Task: estimate the DFT (r2SCAN) result for a dilute Nb solute in VGe2 (P6222) (remark: it replaces V; with a chemical potential of -0.67 eV for the replaced atom).
Answer: heat of solution from its element -1.11 eV

Task: estimate the DFT (r2SCAN) result for a dilute As solute in monoclinic Ni4B3 (remark: it replaces B; with a chemical potential of -0.23 eV for the replaced atom).
Answer: heat of solution from its element 1.81 eV

Task: estimate the DFT (r2SCAN) result for a dilute Al solute in HfNi4P2 (P42/mnm) (remark: it replaces Ni; with a chemical potential of -0.34 eV for the replaced atom).
Answer: heat of solution from its element -0.34 eV

Task: estimate the DFT (r2SCAN) result for a dilute Si solute in HfMn6Sn6 (P6/mmm) (remark: it replaces Sn; with a chemical potential of 0.0 eV for the replaced atom).
Answer: heat of solution from its element -0.44 eV

Task: estimate the DFT (r2SCAN) result for dilute carbon substituting for boron in CaLaCo4B4 (P4/mmm) (remark: with a chemical potential of -0.79 eV for the replaced atom).
Answer: heat of solution from its element -0.16 eV

Q: What does DFT (r2SCAN) give for dilute tantalum substituting for tungsten in δ-WN (remark: with a chemical potential of 0.0 eV for the replaced atom)?
A: The heat of solution from its element is -2.39 eV.

Q: What does DFT (r2SCAN) give for a dilute Y solute in B20 CoSi (P213) (remark: it replaces Si; with a chemical potential of -0.96 eV for the replaced atom)?
A: The heat of solution from its element is 2.52 eV.

Q: What does DFT (r2SCAN) give for a dilute Si solute in V2IrB2 (Pnnm) (remark: it replaces Ir; with a chemical potential of -0.35 eV for the replaced atom)?
A: The heat of solution from its element is 0.10 eV.